cubic Y2O3 (space group Ia-3), interstitial O next to interstitial O, charge 0, atom: Y with 8 O at 2.22 to 2.46 Å, 2.2 Å from the defect by HSE06 ΔSCF on r²SCAN geometries (remark: such values missed their lab check, which had only other elements) → ΔEB(Y 3d) relative to the same site in the perfect lattice 0.14 eV, Y 3d core-level binding energy shift relative to the average over Y sites in the perfect crystal 0.12 eV